DFT results

Hf3ZrO8 (C2/c) by r2SCAN => net spin moment 0.0 Bohr magnetons per atom